First-principles data

PBEsol predicts that In3AlSb4 [P-4m2] has a c44 of 28.56 GPa, a polycrystalline Poisson's ratio ν (Hill average) of 0.289, an empirical-model Hv of 3.307 GPa, a longitudinal acoustic velocity (polycrystalline average) of 3.708 km s⁻¹, a shear sound speed (polycrystalline) of 2.020 km s⁻¹ and a Debye characteristic temperature from elastic data of 208.7 K. HSEsol predicts that antifluorite Li2Se [Fm-3m] (at 2 gigapascals) has a calculated smallest direct gap of 4.553 eV. revPBE predicts that zinc blende InP [F-43m] (-1.5% axial strain in the [001] direction) has an electron effective mass m* of 0.03 m₀. Experimentally, unstrained InP (F-43m) has an electron mass of 0.077 m_e (at Γ). WC predicts that K2Te [Fm-3m] (uniaxially strained by +2% along [001], zero transverse strain) has an elastic strain energy of 1.471 meV/atom and an applied uniaxial stress (σ > 0 for tension) of 0.488 GPa.